First-principles data

At the LDA level, cation-anion co-doped bulk Al₀.₆₇Sc₀.₃₃N in the graphite-like hexagonal phase (sheets held planar, Hf replacing 4.17% of cations and C replacing 4.17% of anions) (stress-free, one quasi-random Al30Sc16Hf2C2N46 cell) (remark: not checked against measurements) shows a ΔE vs. wurtzite (B4) of 33.9 meV per formula unit.
At the r2SCAN+rVV10 level, In-doped rocksalt Zn₀.₆₇Mg₀.₃₃O with In on 4.17% of cation sites and charge-compensating cation vacancies on 2.08% (stress-free, one quasi-random Zn29Mg16In2O48 cell) (remark: this method missed its lab check) shows a ΔE vs. wurtzite (B4) of -17.9 meV per formula unit.